DFT results

* trigonal Rb3Na2ScF9 (P-3m1, no. 164): DFT (r2SCAN) states at the Fermi level 0.28 per eV per atom
* Pd6PtAu2 (C2/m): DFT (r2SCAN) states at the Fermi level 1.11 per eV per atom